Calculated properties

[r²SCAN] La3Co4Si4 (No. 71): intraband plasma frequency = 2.28 eV, root-mean-square Fermi velocity = 2.32 ×10⁵ m/s, product of electrical resistivity ρ and carrier mean free path λ = 24.0 ×10⁻¹⁶ Ω m², lowest plasma frequency ωp = 0.85 eV, maximum plasma frequency = 2.77 eV, ρλ product along the best axis = 16.6 ×10⁻¹⁶ Ω m²